Calculated properties

- SrGe2F6 in C2/m: r²SCAN+rVV10 stiffness matrix element C11 58.0 GPa, stiffness matrix element C12 24.5 GPa, stiffness matrix element C13 24.2 GPa, stiffness matrix element C22 95.7 GPa, stiffness matrix element C23 28.9 GPa, stiffness matrix element C33 44.7 GPa
- SrAg6Sn6 in Immm, 119Sn Mössbauer spectrum: r²SCAN ⟨δ⟩ relative to CaSnO3 or SnO2 2.46 mm/s
- SrPdPtGa2 in P4/nmm: r²SCAN density of states at the Fermi level 0.46 per eV per atom
- K2BiHgO4 in C2: r²SCAN CBM effective mass 1.10 mₑ
- La4CoO8 in C2/c: r²SCAN+U ΔE_f -3.12 eV/atom
- Ba3NbO6 in P1: r²SCAN hole mass 29° off the c-axis 2.4 mₑ, effective mass of holes at 26° to the bc-plane normal 5.7 mₑ, effective mass of holes at 13° to the b-axis 8.4 mₑ
- TlZnCrF6 in P312: r²SCAN+U magnetic moment at the Cr site 2.42 μ_B
- CoC4O4·4H2O in C2/c: HSE maximum absolute local magnetic moment on Co (atomic-sphere integration) 2.65 μ_B